free-standing (001) slab of monoclinic (P21/c) ZrO2 with 6 cation layers, F substituted for O at 2 F per O, 2 O replaced per 27 Å² on each face
functional: r2SCAN+rVV10
remark: the same calculation in HSE06 missed its lab check; the k-mesh can miss a band edge
ionisation energy I from bulk Ev (mean of top and bottom faces): 9.33 eV

slab model of the orthorhombic Pca21 Hf0.5Zr0.5O2 (001) surface (free-standing, 6 cation layers), polarization along c, alternating Hf and Zr planes, 1 Cl⁻ adsorbed on the positive surface and as many H⁺ on the negative surface per 26 Å² cell
functional: r2SCAN+rVV10
remark: the same calculation in HSE06 missed its lab check; sensitive to the arrangement of H; the k-mesh can miss a band edge
ionization energy from the bulk VBM at the positive polar surface: 7.20 eV
ionisation energy from the bulk band edge (polarisation's negative face): 6.78 eV

a free-standing (001) film of 6 cation layers cut from polar orthorhombic (Pca21) HfO2, polar axis c, with 2 × (O added as a peroxide) on each face per 26 Å² cell, faces named by its polarization as cut
functional: HSE06 on r2SCAN+rVV10 geometries
remark: not checked against measurements; the film left that phase as it relaxed, and what it became depends on the search; the k-mesh can miss a band edge
ionisation energy of the positively polarised face: 8.59 eV
IP on the negative side of the polarization: 8.59 eV
electron affinity of the positive polar surface: 3.91 eV
Eea (negatively polarised face): 3.90 eV
calculated band gap (counting any surface states): 4.69 eV